First-principles data

crystal	space group	functional	result
Ag3Cl6F2Pd	C2/m, no. 12	HSE06 hybrid DFT	calculated minimum vertical gap between the valence and conduction bands 0.30 eV
LaAu5Ga2	Immm	r2SCAN meta-GGA	plasma frequency 4.53 eV; vF,rms 6.69 ×10⁵ m/s; figure of merit ρ0λ 16.8 ×10⁻¹⁶ Ω m²; lowest free-carrier plasma energy 4.07 eV; largest principal value of ωp 5.01 eV; product of resistivity and electron mean free path along the most favourable axis 13.6 ×10⁻¹⁶ Ω m²
Br6CsLiPt	P312, no. 149	r2SCAN+SOC	magnitude of the valence-band spin splitting 150 meV; conduction band spin-splitting energy 19 meV
O7Sc2V2	C2/m, no. 12	r2SCAN+U shifted to the HSE06 gap	long-wavelength refractive index 2.59; optical permittivity ε_opt 6.73; birefringence Δn at long wavelengths 1.265; birefringence at 589 nm 2.044; direct absorption edge (α = 1 μm⁻¹) 1.53 eV; calculated absorption threshold measured from the band-gap energy 0.25 eV
Ru4SnTi3	Pmmm, no. 47	r2SCAN meta-GGA	5p-projected electron count per Sn site in the occupied bands 2.7; Sn 5p-band center vs. EF (occupied states) -4.49 eV
Nb2PdTa2	I4/mmm, no. 139	r2SCAN meta-GGA	calculated E_gap 0.0 eV
AgAlBr3Cl	P1, no. 1	r2SCAN+rVV10	effective mass of holes at an angle of 14° to [1−10] 3.0 m_e; effective mass of holes at an angle of 15° to [110] 3.8 m_e; mh* (15° from c*) 9.7 m_e
In3IrLa3Si2	P-62m, no. 189	r2SCAN meta-GGA	mean atomic volume 24 Å³/atom